{"compound": "LaIrCuZn", "space_group": "R3m", "system": "same cell size and shape as SrIrCuZn", "method": "DFT (PBEsol)", "remark": "without LO-TO splitting", "highest-frequency Γ mode without LO–TO splitting [cm^-1]": 228}
{"compound": "YZrPb", "space_group": "P4/nmm", "method": "WC", "remark": "doubtful: it includes the strain energy of another functional's geometry", "formation enthalpy [eV atom⁻¹]": -0.49}
{"compound": "HfWMo2Te8", "space_group": "C2", "method": "rVV10", "density of states N(E) averaged over approximately EF ± 0.4 eV [states/eV per atom]": 0.572}
{"compound": "HfTiNS", "space_group": "P-3m1", "method": "DFT (PBEsol)", "room-temperature resistivity [micro-ohm cm]": 22.8}
{"compound": "La2Rh", "space_group": "R-3m", "method": "TM", "formation enthalpy [eV atom⁻¹]": -0.41}
{"compound": "AuAsS2", "space_group": "Pm", "system": "same cell size and shape as AuPS2", "method": "r2SCAN+D3(BJ)", "remark": "without LO-TO splitting", "highest-frequency Γ mode without LO–TO splitting [cm^-1]": 444}
{"compound": "K2TeBr4I2", "space_group": "I4/m", "method": "r2SCAN-L", "remark": "doubtful: it includes the strain energy of another functional's geometry", "formation enthalpy [eV atom⁻¹]": -1.13}
{"compound": "CaCo2SiGe", "space_group": "Fmm2", "method": "DFT-LDA", "density of states N(E) averaged over approximately EF ± 0.4 eV [states/eV per atom]": 0.545}
{"compound": "Ba2MnH7", "space_group": "Cm", "method": "hybrid DFT (HSE06)", "remark": "doubtful", "effective mass of electrons [m_0]": 1.31}
{"compound": "Li", "space_group": "Im-3m", "system": "-1.2% [001] uniaxial strain", "method": "WC", "basal-plane ρλ [10⁻¹⁶ Ω m²]": 9.672, "c-axis resistivity–mean free path product [10⁻¹⁶ Ω m²]": 9.652}
{"compound": "KTl2InF4", "space_group": "Pm", "method": "DFT (PBEsol)", "one-third of the trace of the high-frequency dielectric tensor": 4.362, "zero-frequency electronic refractive index (directional average)": 2.089}
{"compound": "CdP2O6", "space_group": "P-31m", "method": "hybrid DFT (HSE06)", "calculated minimum direct band gap [eV]": 6.712}
{"compound": "Ga2Al3Sb5", "space_group": "I-4m2", "method": "DFT (r2SCAN)", "calculated electronic band gap [eV]": 1.17}
{"compound": "CsRb2Na3P2", "space_group": "R-3m", "method": "MACE-MPA-0 (machine-learned potential)", "elastic modulus C44 [GPa]": 5.97, "Poisson's ratio (Voigt–Reuss–Hill average)": 0.281, "longitudinal acoustic velocity (polycrystalline average) [km s⁻¹]": 2.821, "aggregate shear-wave velocity VS [km s⁻¹]": 1.558, "Debye temperature from elastic constants [K]": 154.8}
{"compound": "Ti6In2N", "space_group": "P4/mmm", "method": "MACE-MPA-0 (machine-learned potential)", "formation enthalpy [eV atom⁻¹]": -0.55}
{"compound": "CdHgZn2Se4", "space_group": "R3m", "method": "DFT (PBEsol)", "remark": "doubtful: the gap is so narrow that the bands may be crossed or inverted", "calculated electronic band gap [eV]": 0.03}
{"compound": "ZnGaSbTe", "space_group": "R3m", "method": "DFT (PBEsol)", "lowest optical-branch frequency at the BZ center (negative for an imaginary mode) [cm^-1]": 40.92, "isotropic average of the lattice thermal conductivity tensor at 300 K [W/mK]": 15.33, "lattice thermal conductivity κ⊥ (normal to c) at 300 K [W/mK]": 15.46, "lattice thermal conductivity κL along c at 300 K [W/mK]": 15.08, "Tr(κL)/3 at 300 K with zero isotopic mass variance [W/mK]": 15.78}
{"compound": "Ga5P2As2Sb", "space_group": "R3m", "method": "DFT (PBEsol)", "formation enthalpy [eV atom⁻¹]": -0.27}
{"compound": "ScTaAl4", "space_group": "F-43m", "method": "DFT (PBEsol)", "remark": "without LO-TO splitting", "highest-frequency Γ mode without LO–TO splitting [cm^-1]": 531}
{"compound": "TaWS3Te", "space_group": "P3m1", "system": "uniaxially strained by +3% along [1-100], zero transverse strain", "method": "AM05", "density of states N(E) averaged over approximately EF ± 0.2 eV [states/eV per atom]": 0.441}
{"compound": "HfNiP", "space_group": "P-6m2", "system": "-1.2% biaxial strain in the (0001) plane", "method": "hybrid DFT (HSE06)", "density of states N(E) averaged over approximately EF ± 0.2 eV [states/eV per atom]": 0.414, "Fermi velocity averaged over the Fermi surface [10⁵ m/s]": 5.465, "strain energy Es [meV atom⁻¹]": 6.115, "mean in-plane stress σ∥ (positive = tensile) [GPa]": -5.739}
{"compound": "Cs2GaCl5", "space_group": "I4mm", "method": "r2SCAN+D4", "lowest optical-branch frequency at the BZ center (negative for an imaginary mode) [cm^-1]": 39.35, "one-third of the trace of the high-frequency dielectric tensor": 2.525, "zero-frequency electronic refractive index (directional average)": 1.589, "birefringence Δn (ne − no)": -0.035}
{"compound": "ScRu2Ga", "space_group": "Fm-3m", "method": "BEEF-vdW", "density of states N(E) averaged over approximately EF ± 0.2 eV [states/eV per atom]": 1.194, "Fermi velocity averaged over the Fermi surface [10⁵ m/s]": 3.276}
{"compound": "delta′-Ti2N", "space_group": "I41/amd", "system": "biaxially strained by -3% in the (100) plane, cell otherwise fixed", "method": "PET-OMAD-S (machine-learned potential)", "strain energy Es [meV atom⁻¹]": 28.14, "mean in-plane stress σ∥ (positive = tensile) [GPa]": -13.36}
{"compound": "CsK2Cu3As2", "space_group": "R-3m", "system": "4 GPa", "method": "B3LYP", "calculated minimum direct band gap [eV]": 2.381}
{"compound": "SnPtS2Se2", "space_group": "P3m1", "method": "r2SCAN+D3(BJ)", "formation enthalpy [eV atom⁻¹]": -0.48}
{"compound": "K3H2F", "space_group": "P-3m1", "method": "vdW-DF-cx", "V/N [Å^3/atom]": 21.3}
{"compound": "BaSrAg4", "space_group": "Immm", "method": "HISS", "density of states N(E) averaged over approximately EF ± 0.2 eV [states/eV per atom]": 0.335}
{"compound": "CaPbSe2", "space_group": "P4/mmm", "system": "same cell size and shape as SrPbSe2", "method": "DFT-LDA", "calculated electronic band gap [eV]": 0.59}
{"compound": "Mg2Zn3S4Se", "space_group": "I-4m2", "method": "PET-MAD-S 1.6 (machine-learned potential)", "V/N [Å^3/atom]": 21.4}
{"compound": "InSc3Ag2", "space_group": "P4/mmm", "method": "OFR2", "density of states N(E) averaged over approximately EF ± 0.2 eV [states/eV per atom]": 0.764}
{"compound": "Fe3Zn", "space_group": "Pm-3m", "method": "HISS", "density of states N(E) averaged over approximately EF ± 0.2 eV [states/eV per atom]": 0.674, "spin polarization P close to the Fermi level [%]": -69.96, "largest atomic spin magnetic moment [μ_B]": 3.185}